{"formula": "Mo3RuSi4", "sg": "P-6m2", "xc": "PET-OMat-S (machine-learned potential)", "B_0 [GPa]": 205}
{"formula": "CdCl6Ti", "sg": "C2", "case": "sheet, 2 layers", "xc": "LAK", "computed E_gap [eV]": 2.4}
{"formula": "HfO4Zr", "sg": "Pc", "xc": "DFT-LDA", "heat of formation [eV per atom]": -4.0}
{"formula": "(11-20)-oriented HfNb2 surface", "sg": "P-3m1", "case": "9.4 Å film", "xc": "DFT (PBE)", "remark": "doubtful: it includes the strain energy of another functional's geometry", "surface energy per unit area [J m⁻²]": 1.9}
{"formula": "GeLi2S4Sr", "sg": "I-42m", "case": "gallium dopant on a germanium site, under +0.8% of biaxial strain in the (001) plane, 1 in 4", "xc": "DFT-LDA", "remark": "doubtful", "average distance from the dopant site to its 4 nearest neighbors [Å]": 2.250}
{"formula": "Br2Ca2CuO2", "case": "tellurium dopant on a bromine site in a sheet, 1 in 8", "xc": "PET-OMat-S (machine-learned potential)", "ΔE_sub [eV]": 2.6}
{"formula": "O4PtRh", "sg": "P3m1", "case": "nitrogen dopant on an oxygen site (site 2 of 4), 1 in 16", "xc": "SevenNet-l3i5 (machine-learned potential)", "remark": "doubtful: it includes the strain energy of another functional's geometry", "ΔE_sub [eV]": 3.0}
{"formula": "Y3ScCu4", "sg": "Im-3m", "case": "Sr substituting for Sc, 1 in 4", "xc": "RPBE", "remark": "doubtful: it includes the strain energy of another functional's geometry", "ΔE_sub [eV]": 0.6}